tetragonal Ce₃GeO₈ (I4̄2m, tetragonal)
functional: DFT (r2SCAN)
CBM effective mass: 47.00 m0

triclinic C₅H₁₆Cl₂MgO₉P₂ (P1̄, triclinic)
functional: r²SCAN+rVV10
CBM effective mass: 23.00 m0

trigonal Sc₆Ca₂SrO₁₂ (P3̄, trigonal)
functional: DFT (r2SCAN)
CBM effective mass: 1.00 m0

monoclinic TiMn₇Ca₅Sr₃O₂₄ (Cm, monoclinic)
functional: r²SCAN+U
CBM effective mass: 0.51 m0

trigonal CrGdTeO₆ (P3̄1c, trigonal)
functional: r²SCAN+U
CBM effective mass: 1.50 m0

triclinic MoNdO₄Br (P1̄, triclinic)
functional: DFT (r2SCAN)
CBM effective mass: 1.40 m0

Ca2MgH6 (P-3m1)
functional: DFT (r2SCAN)
CBM effective mass: 0.51 m0

C8H12MnN2O4S (Pmc21)
functional: r²SCAN+rVV10
CBM effective mass: 3.90 m0

triclinic C₂₂H₁₄N₂ (P1̄, triclinic)
functional: r²SCAN+rVV10
CBM effective mass: 2.00 m0

monoclinic AgCuCs₄As₂ (C2/m, monoclinic)
functional: r²SCAN+rVV10
CBM effective mass: 0.41 m0

CuAu-type InCuTe₂
functional: r²SCAN+rVV10
CBM effective mass: 0.12 m0
experiment: InCuTe2 (I-42d): electron mass = 0.16 m_e (density-of-states, from fit to transport data, fit to electrical data)

CrSbSe (P213)
functional: DFT (r2SCAN)
CBM effective mass: 1.70 m0

RbBaCrF6 (Imma)
functional: r²SCAN+U
CBM effective mass: 2.10 m0

rhombohedral LaKTe₂ (R3̄m, rhombohedral)
functional: r²SCAN+rVV10
CBM effective mass: 0.58 m0

monoclinic Rb₂Fr₃IO₆ (C2/m, monoclinic)
functional: DFT (r2SCAN)
CBM effective mass: 0.35 m0

monoclinic Np₂AcK₃S₆ (C2/m, monoclinic)
functional: r²SCAN+rVV10
CBM effective mass: 0.49 m0